Computed values

At the PBEsol level, Al₂BP₃ (space group P3m1, no. 156) (-0.5% biaxial strain in the (0001) plane) shows a strain energy per atom of 0.547 meV atom⁻¹ and an average in-plane stress (tensile positive) of -0.994 GPa. At the r2SCAN+D3(BJ)-ATM level, Ca₃SrO₄ (space group Pm-3m, no. 221) (+2% biaxial strain in the (001) plane) shows a strain energy per atom of 8.449 meV atom⁻¹ and an average in-plane stress (tensile positive) of 4.409 GPa.